Simulation summary

MgZr in P$\bar{3}$m1
functional: r2SCAN
ε″ (interband, 3 eV): 13
ε″ (interband, 5 eV): 3.9

HfZr$_2$TiO in P4/mmm
functional: r2SCAN
ε″ (interband, 3 eV): 13
ε″ (interband, 5 eV): 9.0

Pd$_6$Cu$_5$Se in Immm
functional: r2SCAN
ε″ (interband, 0.5 eV): 83
ε″ (interband, 0.75 eV): 63
ε″ (interband, 1 eV): 52
ε″ (interband, 1.25 eV): 38
ε″ (interband, 1.5 eV): 31
ε″ (interband, 2 eV): 19

Zn$_2$Ga$_8$Al$_3$ in Cmmm
functional: r2SCAN
ε″ (interband, 0.5 eV): 192
ε″ (interband, 0.75 eV): 114
ε″ (interband, 1 eV): 78
ε″ (interband, 1.25 eV): 61
ε″ (interband, 1.5 eV): 55
ε″ (interband, 2 eV): 27

Rh$_5$SnAs in P4/mmm
functional: r2SCAN
ε″ (interband, 0.5 eV): 85
ε″ (interband, 0.75 eV): 62
ε″ (interband, 1 eV): 41
ε″ (interband, 1.25 eV): 34
ε″ (interband, 1.5 eV): 25
ε″ (interband, 2 eV): 28

Ag$_2$SnTe$_3$ in Imm2
functional: r2SCAN+rVV10
ε″ (interband, 3 eV): 8.6
ε″ (interband, 5 eV): 8.9

Rh$_6$SiB$_2$ in Immm
functional: r2SCAN
ε″ (interband, 0.5 eV): 109
ε″ (interband, 0.75 eV): 68
ε″ (interband, 1 eV): 47
ε″ (interband, 1.25 eV): 36
ε″ (interband, 1.5 eV): 30
ε″ (interband, 2 eV): 24

Mg$_2$Hf$_2$Pt$_3$ in R$\bar{3}$m
functional: r2SCAN
ε″ (interband, 3 eV): 6.5
ε″ (interband, 5 eV): 11

La2CuZn3 in Pmm2
functional: r2SCAN
ε″ (interband, 0.5 eV): 88
ε″ (interband, 0.75 eV): 52
ε″ (interband, 1 eV): 39
ε″ (interband, 1.25 eV): 34
ε″ (interband, 1.5 eV): 26
ε″ (interband, 2 eV): 13

CaLaPt$_2$Ga$_2$ in P$\bar{3}$m1
functional: r2SCAN
ε″ (interband, 0.5 eV): 66
ε″ (interband, 0.75 eV): 45
ε″ (interband, 1 eV): 30
ε″ (interband, 1.25 eV): 21
ε″ (interband, 1.5 eV): 12
ε″ (interband, 2 eV): 8.0

Sr$_2$Au$_3$Zn$_6$ in P$\bar{6}$2m
functional: r2SCAN
ε″ (interband, 3 eV): 6.8
ε″ (interband, 5 eV): 4.2

BaMg$_2$Ga$_6$ in Immm
functional: r2SCAN
ε″ (interband, 0.5 eV): 33
ε″ (interband, 0.75 eV): 29
ε″ (interband, 1 eV): 27
ε″ (interband, 1.25 eV): 26
ε″ (interband, 1.5 eV): 29
ε″ (interband, 2 eV): 31

CaRhBi in Pnma
functional: r2SCAN
ε″ (interband, 3 eV): 9.5
ε″ (interband, 5 eV): 7.1

MgPd$_3$ in P6$_3$/mmc
functional: r2SCAN
ε″ (interband, 0.5 eV): 62
ε″ (interband, 0.75 eV): 41
ε″ (interband, 1 eV): 34
ε″ (interband, 1.25 eV): 26
ε″ (interband, 1.5 eV): 20
ε″ (interband, 2 eV): 18

SrLa4Bi5 in Immm
functional: r2SCAN+rVV10
ε″ (interband, 0.5 eV): 18
ε″ (interband, 0.75 eV): 13
ε″ (interband, 1 eV): 12
ε″ (interband, 1.25 eV): 10
ε″ (interband, 1.5 eV): 9.3
ε″ (interband, 2 eV): 7.8

Ba$_2$In$_7$Sn in P$\bar{4}$m2
functional: r2SCAN
ε″ (interband, 0.5 eV): 34
ε″ (interband, 0.75 eV): 33
ε″ (interband, 1 eV): 27
ε″ (interband, 1.25 eV): 29
ε″ (interband, 1.5 eV): 26
ε″ (interband, 2 eV): 24

Zr3PN6 in Cmc21
functional: r2SCAN
ε″ (interband, 0.5 eV): 6.9
ε″ (interband, 0.75 eV): 4.2
ε″ (interband, 1 eV): 4.0
ε″ (interband, 1.25 eV): 3.4
ε″ (interband, 1.5 eV): 2.5
ε″ (interband, 2 eV): 1.7

zirconium silicon telluride (ZrSiTe) in P4/nmm
functional: r2SCAN+rVV10
ε″ (interband, 3 eV): 12
ε″ (interband, 5 eV): 13

Sr$_2$CuZn$_3$ in Fmmm
functional: r2SCAN
ε″ (interband, 0.5 eV): 59
ε″ (interband, 0.75 eV): 21
ε″ (interband, 1 eV): 11
ε″ (interband, 1.25 eV): 17
ε″ (interband, 1.5 eV): 18
ε″ (interband, 2 eV): 6.6

ScMg2Rh in Cmcm
functional: r2SCAN
ε″ (interband, 0.5 eV): 83
ε″ (interband, 0.75 eV): 46
ε″ (interband, 1 eV): 25
ε″ (interband, 1.25 eV): 20
ε″ (interband, 1.5 eV): 17
ε″ (interband, 2 eV): 13

AgGa$_3$ in Pmm2
functional: r2SCAN
ε″ (interband, 3 eV): 11
ε″ (interband, 5 eV): 2.6

BaAu$_2$Zn$_6$ in P4/mmm
functional: r2SCAN
ε″ (interband, 0.5 eV): 79
ε″ (interband, 0.75 eV): 42
ε″ (interband, 1 eV): 34
ε″ (interband, 1.25 eV): 31
ε″ (interband, 1.5 eV): 37
ε″ (interband, 2 eV): 21

Y$_6$Si$_2$Se$_3$S in C2/m
functional: r2SCAN
ε″ (interband, 3 eV): 6.8
ε″ (interband, 5 eV): 6.6

CaLaRh$_4$Ge$_4$ in P4/mmm
functional: r2SCAN
ε″ (interband, 3 eV): 12
ε″ (interband, 5 eV): 7.0

LaCr2C2 in Fddd
functional: r2SCAN
ε″ (interband, 0.5 eV): 43
ε″ (interband, 0.75 eV): 30
ε″ (interband, 1 eV): 33
ε″ (interband, 1.25 eV): 28
ε″ (interband, 1.5 eV): 23
ε″ (interband, 2 eV): 17

Ba2RhGa2 in C2/m
functional: r2SCAN
ε″ (interband, 3 eV): 7.9
ε″ (interband, 5 eV): 3.7

CaY$_2$GaN in P4/mmm
functional: r2SCAN
ε″ (interband, 0.5 eV): 23
ε″ (interband, 0.75 eV): 15
ε″ (interband, 1 eV): 13
ε″ (interband, 1.25 eV): 12
ε″ (interband, 1.5 eV): 13
ε″ (interband, 2 eV): 14

HfZrRh$_2$ in Amm2
functional: r2SCAN
ε″ (interband, 3 eV): 15
ε″ (interband, 5 eV): 13

SrSb$_3$ in C2/m
functional: r2SCAN+rVV10
ε″ (interband, 3 eV): 19
ε″ (interband, 5 eV): 8.5

Fe2MnAl in P4mm
functional: r2SCAN
ε″ (interband, 0.5 eV): 31
ε″ (interband, 0.75 eV): 50
ε″ (interband, 1 eV): 34
ε″ (interband, 1.25 eV): 28
ε″ (interband, 1.5 eV): 22
ε″ (interband, 2 eV): 21

Ga$_5$Bi in Cmmm
functional: r2SCAN
ε″ (interband, 0.5 eV): 199
ε″ (interband, 0.75 eV): 95
ε″ (interband, 1 eV): 61
ε″ (interband, 1.25 eV): 47
ε″ (interband, 1.5 eV): 37
ε″ (interband, 2 eV): 22

SrMg$_3$Sn$_2$ in C2/m
functional: r2SCAN
ε″ (interband, 3 eV): 19
ε″ (interband, 5 eV): 3.6